| crystal | symmetry | case | theory | result |
|---|---|---|---|---|
| MgZnSe2 | Pmn2_1, #31 | - | r2SCAN+rVV10 | formation energy -1.1 eV/atom |
| Sc2PtSi3 | P2_1/m, #11 | - | r2SCAN | volume 16 Å³/atom |
| SnVO4 | Cmmm | (021) surface | r2SCAN | work function 4.8 eV |
| TcCo5Ga2 | I4/mmm, #139 | - | r2SCAN | formation energy 0.0 eV/atom |
| ZrGe2O6 | Pbcn, #60 | - | r2SCAN+rVV10 | formation energy -2.5 eV/atom |
| Cs2NaAsBr6 | Fm-3m, #225 | - | an optimally tuned hybrid with spin-orbit coupling | calculated band gap 4.2 eV |
| chalcopyrite cadmium germanium arsenide | - | Fe interstitial defect (Fe_i) | the study of a defect (r2SCAN, against HSE06's band edges) | defect's formation energy in mid-gap, under the growth that favours it 1.80 eV; interstitial's formation energy in mid-gap, from its element 1.72 eV |
| HgCd2Te3 | Cc | - | r2SCAN+rVV10 | density 6.46 g/cm³; energy above competing phases 4 meV/atom; cohesive energy 2.21 eV/atom |
| Ho4OsGe | Pnma, #62 | - | r2SCAN+rVV10 | shear modulus 34 GPa; Young's modulus 89 GPa |
| Sb4Te3S3 | Cm | - | r2SCAN+rVV10 | formation energy -0.2 eV/atom |
| AlGe | P-1, #2 | F interstitial defect (F_i) | r2SCAN | binding energy of one added F atom 3.09 eV; volume that one added F atom takes up -0.3 Å³; change of the cell's net moment with one F atom added 0.00 μB |
| Ta2PtSe6 | P-31m, #162 | - | r2SCAN+D4 | density 8.17 g/cm³; energy above competing phases 151 meV/atom; states at Fermi level 0.37 per eV per atom |